harmonic transition-state theory on optB88-vdW//rev-vdW-DF2 gives MoOCl₄(a) → MoOCl₃(a) + Cl(a) on the Mo(110) surface with a preadsorbed oxygen density of 10.7 atoms/nm² (1.12 nm² cell) (remark: the same calculation in rev-vdW-DF2 missed its lab check on clean surfaces' barriers; the layer has a lower arrangement that the search missed; the barrier may be far too high, as the path may not begin at the reactant's lowest pose; the layer rearranges into a higher form than its reference, and a lower one may exist; a lower path, on which other bonds change too, may exist; may be too fast, as any rise to the separated fragments isn't counted) a decadic logarithm of the reactive sticking coefficient at 300 °C in the absence of blocking by the layer of 0.0.